First-principles data

Hf2SSe3, nanosheet by r2SCAN-L → electron affinity (EA) 4.88 eV